DFT results

Compound & Space group & Case & Theory & Best-to-worst-axis S²σ ratio at 600 K from AMSET, at the electron concentration that maximizes the best-axis S²σ & Peak n-type ZT at 600 K with an assumed lattice thermal conductivity & CBM deformation potential E_def [eV] & ion-clamped dielectric constant passed to AMSET & εs (AMSET input) & Effective energy of the polar optical phonons [meV] \\
\hline
chalcopyrite GaLiTe₂ & - & temperature: 600, carriers: electrons, doping: 19 & r2SCAN meta-GGA & 1.6 & 0.58 & 1.1 & 6.6 & 9.1 & 27 \\
Cu2ZnGeTe2S2 & Pmn21 & temperature: 600, carriers: electrons, doping: 19 & r2SCAN meta-GGA & 8.0 & 0.70 & 3.6 & 9.9 & 12.0 & 28 \\